Task: estimate the DFT (PBE) result for bromine on the selenium site in a sheet of vanadium diselenide (4.17% Br).
Answer: work function 4.92 eV

Task: estimate the revPBE+D3(BJ) result for the (010) surface of BaPI (Cc, #9) (5.1 Å film) (remark: doubtful: the cells may differ in a second way, such as a distortion that only some of them made, so their differences needn't come from the stated change).
Answer: ionization potential 3.71 eV

Task: estimate the DFT (PBEsol) result for scandium on the aluminum site (site 1 of 2) in AlBN₂ (P3m1, #156) (under -2% of biaxial strain in the (0001) plane (on the ordered crystal's own axes), 1 in 8).
Answer: substitution energy 1.66 eV

Q: What does DFT (PBEsol) give for the (100) surface of CuBiOTe (P4/nmm, #129) (10.0 Å film) (remark: doubtful)?
A: The density of states within about 0.2 eV of the Fermi level is 0.092 states/eV per atom.

Q: What does DFT (PBE) give for the (112̄0) surface of Al₂NP (P3m1, #156) (5.2 Å film)?
A: The electron affinity is 3.97 eV.

Task: estimate the DFT (PBE) result for the (110) surface of Li2PdGa (F-43m) (12.8 Å film).
Answer: work function 3.46 eV

Task: estimate the DFT-LDA result for the (112̄0) surface of ordered Mg₀.₅Zn₀.₅Se (R3m, #160) (8.2 Å film).
Answer: electron affinity 3.89 eV

Q: What does DFT (PBEsol) give for manganese on the zinc site in ordered ZnS₀.₅Se₀.₅ (P4̄m2, #115) (25% Mn)?
A: The calculated widest gap near the Fermi level is 0.927 eV and the calculated gap between filled and empty levels is 0.927 eV.

Experiment gives Ag (Fm-3m) a mean surface energy of 1.14 J/m² (crystal-vapour).
Task: estimate the PET-MAD-S 1.6 (machine-learned potential) result for the (101̄1) surface of silver (R3̄m, #166) (7.4 Å film).
Answer: surface energy 0.96 J/m²

Task: estimate the DFT (PBEsol) result for the (0001) surface of Pt₂Bi₃Sb (R3̄, #148) (7.9 Å film).
Answer: surface energy 0.63 J/m²

Task: estimate the DFT (PBE) result for NbMoTaVS₈ (Pmmm, #47).
Answer: density 4.839 g/cm³, mean distance to the nearest neighbour 2.391 Å, lattice constant a 3.306 Å, lattice constant b 8.373 Å, lattice constant c 8.396 Å and mean distance from V to its 6 nearest neighbours 2.372 Å

Task: estimate the PET-MAD-S 1.6+D3(BJ) (machine-learned potential) result for BiSbBr₆ (C2, #5).
Answer: shear modulus (Hill average) 7.08 GPa, Young's modulus (Hill average) 17.95 GPa, highest zone-centre vibration of the computed cell 182.9 cm⁻¹ and energy of mixing from BiBr3 and SbBr3 in the C2/m structure -1.145 meV/atom